With Boltzmann equation in r2SCAN+rVV10, we obtain for alpha-arsenic telluride (temperature: 300) a directionally averaged lattice thermal conductivity κ_L at room temperature from the r2SCAN phonon BTE of 1.27 W m⁻¹ K⁻¹, a lowest principal lattice thermal conductivity at room temperature from the phonon Boltzmann equation with r2SCAN force constants of 0.57 W m⁻¹ K⁻¹, a lattice thermal conductivity anisotropy ratio κ_max/κ_min at room temperature (BTE, r2SCAN) of 3.95, a ⟨Γ/ω⟩ (phonon BTE, r2SCAN, 300 K) of 2.84 % and a relative coherence contribution to the lattice thermal conductivity at room temperature (BTE, r2SCAN) of 10.75 %. In experiments on it, the thermal conductivity is 0.025 W/(cm K) (300 K, lattice part).